Calculated properties

At the DFT-r2SCAN level, Y2ZrN (Immm) shows a volume of 22.4 Å³ per atom.

According to r2SCAN+rVV10, Mg3O4H2 (P-3m1) has a density of 3.03 g/cm³, an energy above competing phases of 18 meV/atom and a cohesive energy of 4.78 eV/atom.

At the DFT-r2SCAN level, a neutral Au vacancy in KBaAu2Sb2 (P-3m1) shows a change of the net moment by a vacancy of 0.00 μB.

At the r2SCAN+rVV10 level, Sn2CdBeAs4 (I-4) shows a mean surface energy of the equilibrium shape of 0.81 J/m², a share of the equilibrium shape on its main form of face of 33 %, a flatness of the equilibrium shape of 1, an elongation of the equilibrium shape of 1.08, a sphericity of the equilibrium shape of 0.96 and a formation energy of a 5 nm particle of -0.038 eV per atom.